Computed values

HSE06 ΔSCF on r²SCAN geometries predicts that an In atom (with a share of the trapped electrons; neighbours O at 2.08, 2.10, 2.12 and 2.22 Å; nearest metal In at 2.99 Å; 1.99 Å from the defect) at an O vacancy with one H 2.5 Å away (charge -1; as H on metal; the missing O was bonded to 4 In; the metals nearest to the vacant site are In at 1.9 Å, In at 2.0 Å, In at 2.0 Å, In at 2.4 Å and In at 3.7 Å) in amorphous multicomponent oxide with In, Ga and Zn cations in a mole ratio of 4:1:1 (remark: not checked against measurements; a learned potential made the glass; the structure isn't a minimum in HSE06; it may ionize in a larger cell; metals trap two of the electrons, and in HSE06 such forms are almost never as stable as charge +1; includes a lasting rearrangement of the glass; without the cell's charged background, about 0.2 eV higher per unit of positive charge) has a XPS chemical shift ΔEb of the In 3d level relative to its mean in the defect-free film of -0.49 eV.